Simulation summary

aluminum vanadium oxide AlV3O9 (C2/c), (100) face, outermost layer a half layer of Al, subsurface O, from the bulk band edges
functional: r2SCAN
ionization potential: 8.49 eV